Simulation summary

At the DD-RSH-CAM level, a platinum-on-zirconium substitution in ordered Hf0.5Zr0.5O2 [Cmmm] shows a dNN(Pt–O) at q = -2 of 2.20 Å, an off-centre displacement of the Pt atom at charge -2 of 0.00 Å, a dNN(Pt–O) at q = -4 of 1.97 Å and an off-centre displacement of the Pt atom at charge -4 of 1.33 Å. According to HSE06 hybrid DFT, Pt on Te's site in α-TeO2 [P41212] (remark: this charge state isn't settled) has a dNN(Pt–O) at q = 0 of 1.83 Å, an off-centre displacement of the Pt atom at charge 0 of 0.51 Å, a dNN(Pt–O) at q = -1 of 1.95 Å, an off-centre displacement of the Pt atom at charge -1 of 0.44 Å, a dNN(Pt–O) at q = -2 of 2.02 Å and an off-centre displacement of the Pt atom at charge -2 of 0.61 Å.